Computed values

Cu<sub>2</sub>AgSn intermetallic (space group Fm-3m) | r²SCAN | density of states N(E) averaged over approximately E<sub>F</sub> ± 0.2 eV: 0.206 states/eV per atom | average band velocity magnitude at E<sub>F</sub>: 13.02 10⁵ m/s
SnSi<sub>3</sub>C<sub>2</sub>Ge<sub>2</sub> (space group Pmm2), (001) biaxial strain, ε = +2.4% | r²SCAN | density of states N(E) averaged over approximately E<sub>F</sub> ± 0.2 eV: 0.190 states/eV per atom | direction-averaged in-plane stress σ<sub>ip</sub> (positive for tension): 1.640 GPa